According to HSE06-D3(BJ)//r2SCAN+rVV10 with a ωB97M-V cluster correction, the reaction SiH3CH3(g) → SiH2CH3* + H* (dissociative adsorption) at the two atoms of the upper terrace's last dimer (bare Si and bare Si) on stepped Si(001)-(2×1) with rebonded SB steps, H-terminated except at the reaction site (4.73 nm² cell) (remark: r2SCAN+rVV10 missed its lab check on barriers) has an energy barrier measured from the adsorbed state of 0.24 eV, an ETS − E(separated reactants) of -0.16 eV, a reverse barrier height Eb,rev of 2.22 eV and an overall energy barrier (largest rise from any state to a later one) of 0.24 eV. According to r2SCAN-D4//ωB97X-D3(BJ), the gas-phase dissociative electron attachment e⁻ + ZnCl(dmp) → Zn(dmp)⁻ (rearranged) + Cl (dmp: 3-dimethylaminopropyl) (remark: not checked against measurements) has a thermochemical onset at 0 K of 4.45 eV. At the harmonic transition-state theory on rev-vdW-DF2 level, *Rh(CH2CHCH2) → *Rh + *CH2CHCH2 on Rh(111) (remark: this method missed its lab check on barriers) shows a log10 of the forward rate coefficient in s⁻¹ at 200 °C of 8.5, a log10 of the forward rate coefficient in s⁻¹ at 300 °C of 9.1, a log10 of the forward rate coefficient in s⁻¹ at 400 °C of 9.5 and a log10 of the reverse rate constant in s⁻¹ at 300 °C, per site at unit coverages of 10.7. At the r²SCAN level, an N vacancy near the pseudomorphic Al0.25Ga0.75N/GaN(0001) interface (4.2 Å into the GaN from interface 1, the Ga face, (0001), of GaN against Al0.25Ga0.75N, at a site bonded to 4 Ga, Fermi level at the VBM of GaN, against N2 molecules) (remark: one site in one model; not checked against measurements) shows an E_f (q = +3) of 2.00 eV, an E_f (q = +2) of 1.94 eV, an E_f (q = +1) of 1.83 eV, an E_f (q = 0) of 4.27 eV and an E_f (q = -1) of 6.86 eV. According to r2SCAN + defect scattering theory, off-center F on the Ni site in NiAl in Pm-3m, no. 221 (remark: not checked against measurements) has a residual resistivity per atomic percent in the dilute limit of 10.7 μΩ cm per at.%. At the rev-vdW-DF2 on r2SCAN+rVV10 geometries level, one CO2 molecule in hydrogenated amorphous SiCN with 21 atomic percent hydrogen (simulated as Si46N32C26H28) (at one cell's lowest site, centred 2.24 Å from the nearest atom of the undisturbed glass, closest contact O to H 2.27 Å) (remark: not checked against measurements; the glass is a bond-switching model; bonds of the glass change; for the intact gas, which may also react with the glass; counted from a lower form of the glass) shows a solution energy E_sol (gas-phase reference, negative = bound) of -0.37 eV. At the PBEsol level, polar orthorhombic (Pca21) Hf0.5Zr0.5O2 with Gd on 6.25% of the cation sites and compensating vacancies on 1.56% of the O sites ((001) film at -1% biaxial strain, one quasi-random Hf15Zr15Gd2O63 cell, lowest unconstrained path found for polarization reversal in 32 formula units) (remark: not checked against measurements) shows a ΔEsw (switching barrier) of 29.5 meV per formula unit. At the r2SCAN+rVV10 level, a (001)-oriented SrRuO3/P4mm-BaTiO3/SrRuO3 heterostructure with RuO2-terminated electrodes under short-circuit boundary conditions (25 cation planes thick, ending in BaO, cubic perovskite SrRuO3 strained to fit the film, abrupt single-domain model) (remark: the same calculation in HSE06 missed its lab check; sensitive to spin; a band edge is near the Fermi level in r2SCAN+rVV10, so carriers may spill into the film) shows an n-type Schottky barrier with polarisation pointing away from the interface of 1.14 eV, an n-type Schottky barrier with polarisation pointing towards the interface of 0.23 eV, a hole SBH at the interface on the tail side of the polarization vector of 1.07 eV and a φBp at the interface where P points from the film into the electrode of 1.98 eV. According to rev-vdW-DF2, the band of the N-H stretch of hydrogen-bonded NH bonded to three Ga (6 modes per cell) on GaN(10-10), with one F on each top Ga and one H on each top N (1.0 nm² cell) has an average length of the stretching bonds of 1.037 Å. According to HSE06 on r2SCAN geometries, an O atom (bonded to 2 In and 1 Ga; 3.72 Å from the defect) at an O vacancy holding one H (charge +1; as H on metal; the missing O was bonded to 2 In, 1 Ga and 1 Zn; nearest metals In at 2.0 Å, Zn at 2.1 Å, Ga at 2.2 Å, In at 2.8 Å and Zn at 3.2 Å) in amorphous InGaZnO4 (a-InGaZnO4) (remark: such values missed their lab check; a learned potential made the glass) has a ¹⁷O quadrupolar coupling constant C_Q of 5.76 MHz. At the rev-vdW-DF2 level, the reaction CHC* → CH* + C* on Mo(111) (remark: this method missed its lab check) shows an activation energy from the adsorbed reactant of 1.37 eV. According to ωB97M-V//ωB97X-D3(BJ), CH3 elimination from gaseous AcOH⁺ yielding HOCO⁺ (parent molecule: acetic acid) (remark: not checked against measurements) has a dissociation energy at 0 K of 1.61 eV. At the r2SCAN+rVV10 level, a carbon substitutional in trigonal Te shows a closest carbon–tellurium distance, charge state 0 of 2.03 Å, a displacement of C from the lattice site in charge state 0 of 1.31 Å, a closest carbon–tellurium distance, charge state -1 of 2.05 Å, a displacement of C from the lattice site in charge state -1 of 1.27 Å, a closest carbon–tellurium distance, charge state -2 of 2.04 Å and a displacement of C from the lattice site in charge state -2 of 1.13 Å. At the ωB97M-V//ωB97X-D3(BJ) level, the gas-phase ion-pair formation e⁻ + 2-C5F8 → CF3CF2CCCF2⁺ + F⁻ + e⁻ (parent molecule: octafluoro-2-pentyne) (remark: not checked against measurements) shows a thermochemical onset at 0 K of 10.10 eV. According to B3LYP-D4/C-PCM, the cleavage of the germanium–hydrogen bond by aqueous F⁻ in germanium modeled as a Ge(GeH3)(OH)2–H cluster (3 further explicit waters, etchant at 1 mol/L, associative path) (remark: this method missed its lab check; ωB97M-V's barriers for Ge and SiGe are far above those from measured etch rates) has a ΔG at 25 °C from the lower to the upper of the two points defining the ωB97M-V barrier of 148.3 kJ mol⁻¹. According to r2SCAN on HSE06 geometries, a pair made of a boron dopant on a silicon site and a carbon dopant on a silicon site in beta-Si3N4 (charge +1, spin 1, about Cs symmetry, nucleus: N with 3 Si at 1.70 to 1.73 Å, 2.59 Å from the atom with the most spin) has a quadrupolar coupling constant CQ for nitrogen-14 of -1.87 MHz and a N↑ − N↓ in the atom's Voronoi cell of 0.085 electrons. According to HSE06, a magnesium dopant on an indium site in bixbyite In2O3 in Ia-3, no. 206 (charge 0, spin 1/2, on the In site with 6 O at a mean 2.19 Å, about C2 symmetry, nucleus: In with 6 O at 2.12 to 2.23 Å, 2.23 Å from the atom with the most spin, mean of 2 alike) (remark: a lower, rearranged state exists; the isotropic part lacks core polarization) has a Fermi contact hyperfine parameter a of ¹¹⁵In of -60.0 MHz and a ¹¹⁵In dipolar hyperfine coupling T (A∥ = A_iso + 2T) of -1.57 MHz. At the RPBE//r2SCAN+rVV10 level, the reaction Si2H6(g) + H* → SiH3* + SiH4(g) (exchange with a surface group; the molecule's Si atom gives one of its own H atoms to the leaving group, and takes the surface's) at a surface Ge atom next to Si on Si(001)-(2×1)-H surface (2.36 nm² cell) (remark: not checked against measurements; a higher saddle may lie on the way) shows an energy barrier measured from the adsorbed state of 1.46 eV, an ETS − E(separated reactants) of 1.85 eV, a reverse reaction barrier measured from an intermediate of 1.88 eV and an energetic span of the reaction path, desorption included (largest rise from any state to a later one) of 1.85 eV. According to DD-PBE0 on r2SCAN geometries, Zn_i in amorphous Ta2O5 (charge +2, Fermi level at mid-gap, mean over cells' lowest sites) (remark: not checked against measurements; a learned potential made the glass) has a dissolution energy with respect to a free Zn atom of -3.27 eV. According to r²SCAN, F_O in amorphous In-Ga oxide (In:Ga = 2:1) (at an O site originally bonded to Ga at 1.85 Å, In at 2.17 Å, In at 2.18 Å, Ga at 2.23 Å) (remark: a learned potential made the glass; not checked against measurements; one site in one model) has a reaction energy ΔE for V_O (charge 0) + ½F2 → filled site (charge +1) with EF at the conduction band minimum (negative if favourable) of -4.83 eV and a reaction energy ΔE for V_O (charge +2) + ½F2 → filled site (charge +1) with EF at the conduction band minimum (negative if favourable) of -3.78 eV. At the r²SCAN level, a Ga atom (bonded to 4 O; 3.07 Å from the defect) at an O vacancy holding one H (charge +1; as H on metal; the missing O was bonded to 2 Ga and 2 Zn; nearest metals Zn at 1.6 Å, Zn at 1.9 Å, Ga at 3.1 Å, Zn at 3.1 Å and Ga at 3.2 Å) in amorphous Ga-Zn oxide (Ga:Zn = 1:1) (remark: such values missed their lab check; a learned potential made the glass; includes a lasting rearrangement of the glass) shows a ⁷¹Ga quadrupole coupling constant (C_Q) of -25.0 MHz and a ηQ of 0.15. At the r2SCAN+rVV10//rev-vdW-DF2 level, the CH3C(O)CHCHCHC adsorbate on Ru(0001) (remark: the same calculation in rev-vdW-DF2 missed its lab check) shows a formation energy E_f with respect to gaseous CH4, H2O and H2 of 5.01 eV. At the rev-vdW-DF2 level, an antiparallel bilayer of GaSe-type AlS on H-MoTe2 in AbA BaaB stacking (sites lettered from the bottom, anions in capitals, strained to a common lattice) (remark: not checked against measurements) shows a potential step (top vacuum minus bottom vacuum) of 40.5 mV, a frequency of the shearing vibration between rigid layers of 18.3 cm^-1 and an out-of-plane rigid-layer mode frequency of 34.2 cm^-1. At the r2SCAN+rVV10 level, AlN in the sodium chloride structure with Be occupying 6.25% of the cation positions and 2.08% of the N positions left vacant to balance the charge (stress-free, one quasi-random Al45Be3N47 cell) shows a CN_eff(Al) of 5.9, an average bond length of Al of 2.010 Å, a CN_eff(Be) of 3.6, an average bond length of Be of 1.838 Å, a CN_eff(N) of 5.8 and an average bond length of N of 2.002 Å. At the r2SCAN with HSE06 band edges level, copper at an interstitial site in wurtzite BeO (remark: a lower state may be missing; the carriers may be the host's own; a charge may not be stable; a further charge may be stable) shows a highest stable charge state of 3 e. At the r2SCAN+rVV10 level, 3-hexyne adsorbed on bare Cu2O(111) (coverage 0.81 per nm², intact) (remark: the surface is metastable, as it has a lower form; a bond of the surface opens) shows a length of the shortest adsorbate-to-surface C-Cu bond of 1.90 Å, a length of the shortest adsorbate-to-surface C-O bond of 1.38 Å and a maximum change in C–C bond length upon adsorption of 0.188 Å. According to HSE06-D3(BJ) on r2SCAN+rVV10 geometries, one O2 molecule on free-standing monolayer h-BN with a six-atom hole (one ring) whose 6 rim atoms each carry one H (in its physisorption well) (remark: the molecule can also react with the sheet) has a net magnetic moment of 2 μ_B and a theoretical Γ-point band gap (72-atom sheet supercell) of 2.99 eV. According to LC-ωPBE-D3(BJ)/SMD//B3LYP-D4, the aqueous cleavage of the Si-O bond of Si(OH)3-OSiF3 (a cluster model of SiO2) by water (3 further explicit waters, in pure water, associative path) (remark: this method missed its lab check; the change with temperature is unreliable) has a base-10 logarithm of the per-bond Eyring rate (s⁻¹) in neat water at 80 °C of 0.0 and a base-10 logarithm of the per-bond Eyring rate (s⁻¹) in neat water at 160 °C of 0.6. At the r2SCAN+rVV10 level, o-HfO2 (Pca2₁, polar) ((101) film at -1% biaxial strain) (remark: not checked against measurements) shows a mean strain-clamped static permittivity, electronic plus ionic of 20.4, an out-of-plane static relative permittivity of the film, strain-clamped of 20.2, a direction-averaged optical permittivity of 4.74, a low-frequency dielectric constant along [100], the long axis, at constant strain of 18.4, a static dielectric constant along b at fixed strain of 21.6 and a static relative permittivity εr along the polar c-axis at constant strain of 21.0. At the r2SCAN ΔSCF on r2SCAN+rVV10 geometries level, a Zr atom (in C8H26N4Zr; bonded to 4 N, and to 3 O of the surface) of reacted Zr(NMe2)4 (turned into C8H26N4Zr (with H2 from the slab, on O)) on 4H-SiC(0001), with one OH on each top Si atom (coverage 1.02 per nm²) (remark: its lab check passed, but had no case like this; an idealized termination; its calibration, in a metal, may not carry over; other products may be lower; less sure for a transition metal in a compound) shows a Zr 3d5/2 core ionization energy (relative to the vacuum level of the surface with no adsorbate, calibrated using one experimental peak) of 186.13 eV. At the HSE06 level, a Si dangling bond (backed by two Si and one O) near the interface of SiO2 on Si(001) under 1.5% biaxial tension (0.7 Å into the Si from interface 2, total charge 0, reaction: Si• + H2 → Si-H + H) (remark: one path at one site in one model; the released atom ends up bonded, not free; this method missed its lab check) shows an energy of the initial state with respect to the neutral dangling bond plus free H2 of 0.56 eV, an ETS − E(DB⁰) − E(H2, gas) of 1.08 eV and a ΔE of reaction, isolated reactants to isolated products of 1.17 eV. According to optB88-vdW//rev-vdW-DF2, an atomic C adlayer on the Ni/Si-terminated NiSi(010) surface (b < a < c) (1.16 nm² cell) (remark: not checked against measurements) has an average formation energy per adsorbate at a coverage of 0.9 nm⁻², relative to gas-phase CH4 and H2 of 1.79 eV, an average formation energy per adsorbate at a coverage of 3.5 nm⁻², relative to gas-phase CH4 and H2 of 1.80 eV, an average formation energy per adsorbate at a coverage of 5.2 nm⁻², relative to gas-phase CH4 and H2 of 2.01 eV and an average formation energy per adsorbate at a coverage of 6.9 nm⁻², relative to gas-phase CH4 and H2 of 2.12 eV.